Compound, Case, Functional, Remark, Result
clean Ni(111) surface, "O atom (in C5MoO5; bonded to C and Mo) of reacted Mo(CO)6 (split into C5MoO5 (on Ni) and CO (on Ni)), areal coverage of 1.20 per square nanometer", r²SCAN+rVV10, other products may be lower, bond length O-C 1.22 Å; bond length O-Mo 2.29 Å; height above the adsorbate-free surface's top heavy atom 2.5 Å
NH-terminated TiN(111) (1 ML of NH on the sites of the next N layer), "O atom (bonded to C and Hf; accepting an H bond from N; one of 4 alike) of intact adsorbed Hf(OMe)4, areal coverage of 1.08 per square nanometer", r²SCAN+rVV10, an idealized termination, bond length O-C 1.40 Å; bond length O-Hf 2.07 Å; hydrogen-bond length from H to its acceptor (accepted from N) 1.75 Å; height above the adsorbate-free surface's top heavy atom 2.4 Å
hydroxylated (-111) surface of monoclinic HfO2 with 2.3 terminal and 2.3 bridging OH groups per nm², "O atom (in C10H14IrO4; bonded to C and Ir, and to Hf of the surface) of the adsorbed product of the step O-H* + Ir(acac)3 → O-Ir(acac)2* + Hacac, areal coverage of 0.76 per square nanometer", r²SCAN+rVV10, the product may have lower forms, bond length O-C 1.30 Å; bond length O-Ir 2.04 Å; bond length O-Hf (to the surface) 2.35 Å; height above the adsorbate-free surface's top heavy atom 0.7 Å
"chlorinated rutile TiO2(110), with 2.6 terminal Cl and 2.6 bridging Cl per nm²", "O atom (bonded to C, and to Ti of the surface) of intact adsorbed HCOOH, areal coverage of 0.87 per square nanometer", r²SCAN+rVV10, -, bond length O-C 1.23 Å; bond length O-Ti (to the surface) 2.05 Å; height above the adsorbate-free surface's top heavy atom -0.5 Å
"hydroxylated α-Al2O3(0001), with 15.3 bridging OH per nm²", "O atom (bonded to C and Al; accepting an H bond from O; one of 3 alike) of intact adsorbed Al(OMe)3, coverage 0.73 per nm²", r²SCAN+rVV10, -, bond length O-C 1.41 Å; bond length O-Al 1.74 Å; hydrogen-bond length from H to its acceptor (accepted from O) 1.99 Å; height above the adsorbate-free surface's top heavy atom 2.4 Å
"(OH + H)/Si(100)-(2×1) (one pair per dimer, all OH on one side of the row)", "O atom (in C3HCoNO4; bonded to C; accepting an H bond from O; one of 3 alike) of reacted Co(CO)3(NO) (turned into C3HCoNO4 (with H from the slab, on Si)), areal coverage of 0.85 per square nanometer", r²SCAN+rVV10, "the surface is metastable, as it has a lower form; other products may be lower", bond length O-C 1.15 Å; hydrogen-bond length from H to its acceptor (accepted from O) 2.04 Å; height above the adsorbate-free surface's top heavy atom 1.3 Å
NH2/NH-terminated β-Si3N4(10-10) with 4.5 NH2 nm⁻² and 4.5 NH nm⁻², "O atom (in CHO2; bonded to C; accepting an H bond from N) of the adsorbed product of the step NH2* + HCOOH → O2CH* + NH3, areal coverage of 0.76 per square nanometer", r²SCAN+rVV10, the product may have lower forms, bond length O-C 1.21 Å; hydrogen-bond length from H to its acceptor (accepted from N) 2.24 Å; height above the adsorbate-free surface's top heavy atom 0.5 Å
clean W(110) surface, "O atom (bonded to C, and to 2 W of the surface) of intact adsorbed RuCpEt(CO)2, areal coverage of 0.88 per square nanometer", r²SCAN+rVV10, -, bond length O-C 1.36 Å; shortest bond length O-W (to the surface) 2.18 Å; longest bond length O-W (to the surface) 2.24 Å; height above the adsorbate-free surface's top heavy atom 1.8 Å
hydroxylated wurtzite ZnO(0001) (5.6 bridging OH/nm²), "O atom (bonded to C; accepting an H bond from O) of intact adsorbed acetylacetone (enol), areal coverage of 0.92 per square nanometer", r²SCAN+rVV10, "the slab has an unscreened polarization field; at best metastable, as a reacted form is lower; a bond of the surface opens", bond length O-C 1.28 Å; hydrogen-bond length from H to its acceptor (accepted from O) 1.60 Å; height above the adsorbate-free surface's top heavy atom 1.0 Å
clean Ru(0001) surface, "O atom (bonded to C, and to Ru of the surface; one of 3 alike) of intact adsorbed Cr(CO)6, areal coverage of 0.99 per square nanometer", r²SCAN+rVV10, "at best metastable, as a reacted form is lower", bond length O-C 1.25 Å; bond length O-Ru (to the surface) 2.10 Å; height above the adsorbate-free surface's top heavy atom 2.1 Å
adsorbate-free 4H-SiC(11-20) surface, "O atom (in C2H3O2; bonded to C, and to Si of the surface; one of 2 alike) of reacted acetic acid (split into C2H3O2 (on C and Si) and H (on C)), areal coverage of 0.93 per square nanometer", r²SCAN+rVV10, other products may be lower, bond length O-C 1.43 Å; bond length O-Si (to the surface) 1.68 Å; height above the adsorbate-free surface's top heavy atom 1.1 Å
"hydroxylated monoclinic ZrO2(-111), with 4.5 bridging OH per nm²", "O atom (bonded to C, and to Zr of the surface) of intact adsorbed W(CO)6, coverage 0.75 per nm²", r²SCAN+rVV10, -, bond length O-C 1.15 Å; bond length O-Zr (to the surface) 2.61 Å; height above the adsorbate-free surface's top heavy atom 0.9 Å
bare AlN(10-10), "O atom (in C12H10Co2O6; bonded to C; 4.1 Å above the adsorbate-free surface's top heavy atom) of reacted dicobalt hexacarbonyl tert-butylacetylene (rearranged), coverage 0.59 per nm²", r²SCAN+rVV10, other products may be lower, bond length O-C 1.14 Å
TMS-silylated amorphous SiO2 with 2.1 O-SiMe3 and 2.1 OH per nm², "O atom (in C7H6O; bonded to C, and to Si of the surface) of reacted benzaldehyde (turned into C8H9O (with CH3 from the slab, on Si)), areal coverage of 0.69 per square nanometer", r²SCAN+rVV10, "one small patch, and a learned potential made the glass; the surface is metastable, as it has a lower form; other products may be lower", bond length O-C 1.43 Å; bond length O-Si (to the surface) 1.63 Å; height above the adsorbate-free surface's top heavy atom -1.0 Å